When ordered In$_{0.5}$Al$_{0.5}$N (#156) is calculated with GGA-PBEsol, the computed band gap is 0.9 eV. Experimentally, In0.5Al0.5N (alloy, wurtzite, P63mc) has an optical gap of 2.56 eV (film, sputtered on sapphire, degenerate n-type 10^20-10^21 cm-3, Burstein-Moss shifted). When B-Nb$_{2}$O$_{5}$ is calculated with HSE06@PBE, the computed band gap is 4.6 eV. In experiments on Nb2O5 (phase not stated), the band gap is 3.4 eV (n-type). We ran HSE06@PBE on a 2D sheet of ordered In$_{0.5}$Al$_{0.5}$Se and found that its computed band gap is 2.6 eV. When the (001) surface of NaScSi2O6 (C2/c) (10.3 Å film) is calculated with DFT-LDA, the computed band gap is 2.1 eV. When cubic RbBH$_{4}$ (#216) is calculated with HSE, the computed band gap is 7.4 eV. When ordered Mg$_{0.25}$Zn$_{0.75}$S$_{0.75}$Se$_{0.25}$ (#38) is calculated with GGA-PBEsol, the computed band gap is 1.9 eV. We ran GGA-PBE on the (100) surface of PtAl2 (I4/mcm) (6.1 Å film) and found that its computed band gap is 0.0 eV. In experiments on bulk PtAl2 (Fm-3m), the band gap is 0 eV (a metal, no gap). When a sheet of Sn3GeS8 (P2/m) (2 layers) is calculated with PBE0@PBE, the computed band gap is 2.7 eV.